Calculated properties

DFT-r2SCAN gives AgCd2GaSe4 (I-42m) a ΔHf of -0.64 eV per atom.
DFT-r2SCAN gives CdBe7S5Se3 (P3m1, no. 156) (+0.5% (0001) biaxial strain) a frequency of the lowest Γ-point optical mode (negative values denote imaginary frequencies) of 38.61 cm^-1, a one-third of the trace of the high-frequency dielectric tensor of 5.299, a n∞ (orientational average) of 2.302 and a refractive index difference ne − no of 0.044.
HISS predicts that LaGa3Al (I4mm) has a calculated energy gap of 0.00 eV.
DFT-r2SCAN gives Al2Ga2SbAs3 (Pmm2) (-0.75% biaxial strain in the (001) plane) a frequency of the lowest Γ-point optical mode (negative values denote imaginary frequencies) of 59.52 cm^-1.